First-principles data

cubic Y2O3 (Ia-3), F on O's site next to Hf on Y's site, charge -1, spin 1/2, on the Y site with 6 O at a mean 2.28 Å, about C1 symmetry, nucleus: Y with 6 O at 2.24 to 2.39 Å, 3.77 Å from the atom with the most spin / DD-PBE0 on HSE06 geometries (remark: hardly checked against measurements for such a metal; the orbital term is left out, and may be large; the isotropic part lacks core polarization) / ⁸⁹Y isotropic hyperfine coupling constant -27.1 MHz / Y-89 axial HFCC b (A∥ = a_iso + 2b) -3.08 MHz
rutile SnO2 (P42/mnm), interstitial Li, charge +1, no free-carrier scattering, 1e20 defects/cm³, 300 K, relaxation-time approximation / HSE06 (partly with r2SCAN force constants) + T-matrix and Boltzmann transport (remark: the same calculation in r2SCAN missed its lab check on dopants that give free carriers; the defect's scattering is probably a little low) / phonon frequency f_50 at 50% of the accumulated κph 2.9 THz / mean free path below which phonons carry 50% of the heat 84 nm